DFT results

cubic cadmium(II) selenide (CdSe) (space group F-43m, cubic) ([110] tensile deformation with full transverse and shear relaxation) was studied in RPBE (remark: the same calculation in r2SCAN missed its lab check), where its tensile σ<sub>ideal</sub> (first true-stress peak) equals 5.58 GPa.

An ordered alloy formed by replacing 1 out of every 8 Ga atoms with Si in gallium mononitride (GaN) (space group P6<sub>3</sub>mc, hexagonal) (wurtzite phase, neutral Ga<sub>7</sub>SiN<sub>8</sub> cell with P3m1 symmetry, under uniaxial tensile stress in the [0001] direction) was studied in RPBE (remark: not checked against measurements; earlier instabilities weren't tested), where its tensile σ<sub>ideal</sub> (first true-stress peak) equals 18.7 GPa, its engineering strain corresponding to the ideal tensile strength equals 10.9 % and its ideal tensile strength change (σ<sub>alloy</sub> − σ<sub>host</sub>)/σ<sub>host</sub> equals -28.4 %.

Within RPBE, an ordered alloy formed by replacing 1 out of every 16 Cu atoms with Ca in copper (Cu) (space group Fm-3m, cubic) (Cu<sub>15</sub>Ca (neutral, Im-3m), loaded in tension along [110] with the transverse and shear stresses relaxed) (remark: not checked against measurements; earlier instabilities weren't tested) is found to have a tensile σ<sub>ideal</sub> (first true-stress peak) of 2.50 GPa, an engineering strain corresponding to the ideal tensile strength of 6.2 % and an ideal tensile strength change (σ<sub>alloy</sub> − σ<sub>host</sub>)/σ<sub>host</sub> of -43.6 %.

Within DFT-r2SCAN, the (112)[1-10] symmetric tilt grain boundary in C11b MoSi2 (pulled along its normal at 0 K with the lateral lattice held, 42-site bicrystal 4.5 Å across at its narrowest with boundaries 14 Å apart, 450 eV cutoff) (remark: not checked against measurements; usually a few % past an instability) is found to have a maximum normal stress in a first-principles tensile test of 23.5 GPa.